intermetallic NbMo₅ (C2/m, #12), Hf-on-Nb substitution, site fraction 1/6 | r²SCAN+SOC | mean density of states in a window of roughly ±0.4 eV centred on EF 0.547 states/eV per atom
HfPd₂Te₆ (hafnium palladium telluride) (P-3m1, #164), I-on-Te substitution (site 2 of 3), site fraction 1/24 | HSE06+D3(BJ) | mean density of states in a window of roughly ±0.4 eV centred on EF 0.376 states/eV per atom
intermetallic MgNbRuNi (F-43m, #216) | BEEF-vdW | mean density of states in a window of roughly ±0.4 eV centred on EF 0.803 states/eV per atom
intermetallic Ru₂NiCu (P2/m, #10), neutral Cu-site vacancy, calculated in a cell of 32 atoms | r2SCAN | mean density of states in a window of roughly ±0.4 eV centred on EF 1.248 states/eV per atom
Mo3VS3Te5 (P1), neutral S interstitial, 24-atom cell | r²SCAN+rVV10 (remark: doubtful: the cells may differ in a second way, such as a distortion that only some of them made, so their differences needn't come from the stated change) | mean density of states in a window of roughly ±0.4 eV centred on EF 0.303 states/eV per atom
ZrNbSi₄ (zirconium niobium silicide) (F222, #22) | optB88-vdW | mean density of states in a window of roughly ±0.4 eV centred on EF 0.261 states/eV per atom
intermetallic BaIrAl₄ (Pmma, #51) | PBEsol | mean density of states in a window of roughly ±0.4 eV centred on EF 0.349 states/eV per atom | polycrystalline shear modulus in the Voigt-Reuss-Hill approximation 41.53 GPa | VRH-averaged elastic modulus E 102.0 GPa | maximum zone-centre phonon frequency ω_max of the modelled cell 478.1 1/cm | Poisson's ratio (Hill) 0.228 | polycrystalline longitudinal sound velocity 4.503 km s⁻¹
Sn₂Ge₃C (Cm, #8), Si-on-Ge substitution (next to 1 Ge and 3 Sn), site fraction 1/18 | r²SCAN+SOC | mean density of states in a window of roughly ±0.4 eV centred on EF 0.055 states/eV per atom
Nb₂PtS₄Se₂ (C2/m, #12) | optB86b-vdW | mean density of states in a window of roughly ±0.4 eV centred on EF 0.175 states/eV per atom
Nb4ZnSi (P4/mcc) | OFR2 | mean density of states in a window of roughly ±0.4 eV centred on EF 0.714 states/eV per atom
Mg5Zn (R32), Al substituting for Zn, 1 in 8 | r2SCAN | mean density of states in a window of roughly ±0.4 eV centred on EF 0.318 states/eV per atom
La4SbSeS2 (Pmmm) | vdW-DF2 | mean density of states in a window of roughly ±0.4 eV centred on EF 0.619 states/eV per atom